DFT results

formula, space group, case, method, remark, result
iridium monosilicide, "Pnma, #62", "mode I cleavage on (100), structure type: MnP, cell edges: b < a < c, plane spacing at cut: 0.76 Å, termination: Si (both sides)", r2SCAN, not checked against measurements, "relaxed cleavage energy (sum over both faces, 1×1 cell) 5.53 J/m^2; ideal work of separation W_sep to create two unrelaxed surfaces 5.73 J/m^2; σ_max of the rigid traction–separation curve 44.3 GPa; critical opening δc at peak cohesive stress 0.54 Å; unrelaxed cleavage energy per broken bond 0.91 eV"
Ir, Fm-3m, "cleavage through a sheet of Ge on Ir sites in the (111) plane, 3.91 Ge per nm² or 1 per 4 primitive cells of the plane, neutral cell, cut between atomic planes 2.22 Å apart", r2SCAN+rVV10 on r2SCAN geometries, not checked against measurements, ideal work of separation to form two relaxed surfaces 5.17 J/m^2
rhodium, "Fm-3m, #225", "decohesion at a (111) layer of vanadium atoms substituting for rhodium, Γ_V = 4.0 nm⁻² (1 per 4 primitive 2D cells), cell charge q = 0, cleaved between atomic planes spaced by 2.19 Å", RPBE on rescaled r2SCAN geometries, not checked against measurements; may be of another magnetic state, ideal work of separation to form two relaxed surfaces 3.96 J/m^2
silica, "P3121, #152", "mode I cleavage on (10-10), α-quartz structure, a corrugated cut whose sides interlock by 1.15 Å, with O outermost on both sides, reconstructed in a cell of 7.31 × 7.31 Å at 96°", PBEsol on rescaled r2SCAN geometries, "not checked against measurements; the slab may have begun to change phase, so it may depend on the thickness; may depend on the slab's thickness", "relaxed cleavage energy (sum over both faces, most stable structure found in r2SCAN) 1.58 J/m^2"
ZrSi2, Cmcm, "cleavage on the (010) plane, C49 structure, axes c < a < b, a cut that shares one atomic plane's atoms between the two sides, with Si outermost on both sides", r2SCAN+rVV10 on r2SCAN geometries, not checked against measurements, "relaxed cleavage energy (sum over both faces, 1×1 cell) 3.99 J/m^2"
Pt3Ti, "Pm-3m, #221", "mode I cleavage on (100), Cu₃Au-type, interplanar spacing 1.96 Å at the cut, Pt/Ti mixed layer exposed on one fracture surface, Pt layer on the other", RPBE on rescaled r2SCAN geometries, not checked against measurements, "relaxed cleavage energy (sum over both faces, 1×1 cell) 3.80 J/m^2; ideal work of separation W_sep to create two unrelaxed surfaces 4.03 J/m^2; σ_max of the rigid traction–separation curve (estimated at the r²SCAN peak position) 29.8 GPa"
dimolybdenum carbide, "Pbcn, #60", "mode I cleavage on (010), ζ-Fe2N structure, a < c < b, separation between layers 1.54 Å apart, Mo+C terminations on each side", PBEsol on rescaled r2SCAN geometries, not checked against measurements; may be of another magnetic state, "relaxed cleavage energy (sum over both faces, 1×1 cell) 6.78 J/m^2; ideal work of separation W_sep to create two unrelaxed surfaces 7.87 J/m^2; σ_max of the rigid traction–separation curve (estimated at the r²SCAN peak position) 50.5 GPa"
TiAl, P4/mmm, "cleavage on the (101) plane, L10 structure, cut between atomic planes 1.42 Å apart, with Ti and Al outermost on both sides", r2SCAN+rVV10 on r2SCAN geometries, not checked against measurements; r2SCAN probably overstates the clean faces' magnetism, "relaxed cleavage energy (sum over both faces, 1×1 cell) 4.58 J/m^2; ideal work of separation W_sep to create two unrelaxed surfaces 4.66 J/m^2; σ_max of the rigid traction–separation curve (estimated at the r²SCAN peak position) 25.6 GPa"